DFT results

orthorhombic In4P2AsSb [Pmm2, no. 25], oxygen at the phosphorus position (site 3 of 3), 1 in every 8 substituted by MACE-MPA-0 (machine-learned potential) -> substitution energy E_sub -1.4 eV
hexagonal Bi3Sr5 [P6_3/mcm, no. 193], barium at the strontium position (3-fold site), 1 in every 20 substituted by HSE -> substitution energy E_sub 0.0 eV
orthorhombic AlPt4La2Si3 [C222, no. 21], indium at the silicon position (4-fold site), 1 in every 9 substituted by GGA-PBEsol -> substitution energy E_sub 0.9 eV
monoclinic Rh5NbZr6 [C2/m, no. 12], manganese at the zirconium position (next to 2 Nb and 6 Rh), 1 in every 12 substituted by optB88-vdW (remark: doubtful: it includes the strain energy of another functional's geometry) -> substitution energy E_sub 1.2 eV
cubic InCu4Au [F-43m, no. 216], cadmium at the indium position, 1 in every 4 substituted by DFT-LDA (remark: doubtful: it includes the strain energy of another functional's geometry) -> substitution energy E_sub 0.2 eV
monoclinic Ni5Pt3 [C2/m, no. 12], gold at the nickel position (next to 9 Ni and 3 Pt), 1 in every 15 substituted by r2SCAN+rVV10 (remark: doubtful: it includes the strain energy of another functional's geometry) -> substitution energy E_sub 0.3 eV
hexagonal barium disilicide (BaSi2) [P6/mmm, no. 191], tungsten at the silicon position, 1 in every 24 substituted by GGA-PBEsol (remark: doubtful) -> substitution energy E_sub 2.1 eV
Ca2Ag6Zn [P-3m1], Cu substituting for Ag, 1 in 18 by OFR2 (remark: doubtful: it includes the strain energy of another functional's geometry) -> substitution energy E_sub 0.3 eV
hexagonal Pd6FeHf [P6_3/mmc, no. 194], platinum at the palladium position (site 2 of 2), 1 in every 24 substituted by r2SCAN+rVV10 (remark: doubtful: it includes the strain energy of another functional's geometry) -> substitution energy E_sub -0.3 eV
monoclinic Zn2Cd2STe3 [Pm, no. 6], aluminum at the zinc position (next to 4 Te), 1 in every 8 substituted by r2SCAN+SOC (remark: doubtful: it includes the strain energy of another functional's geometry) -> substitution energy E_sub 1.1 eV
tetragonal MnLiCsTe2 [I-4m2, no. 119], chromium at the manganese position, 1 in every 5 substituted by GGA-PBEsol (remark: not the ground state) -> substitution energy E_sub 0.8 eV
hexagonal InAgNi2 [P-6m2, no. 187], copper at the silver position (site 2 of 3), 1 in every 9 substituted by OFR2 (remark: doubtful: it includes the strain energy of another functional's geometry) -> substitution energy E_sub 0.2 eV